First-principles data

Formula & Symmetry & Theory & Calculated band gap [eV] \\
\hline
AgAuAl$_2$Se$_4$ (silver gold aluminum selenide) & I$\bar{4}$, no. 82 & HSE06 & 1.69 \\
BaPd$_2$AsP & I4/mmm, no. 139 & r2SCAN & 0.00 \\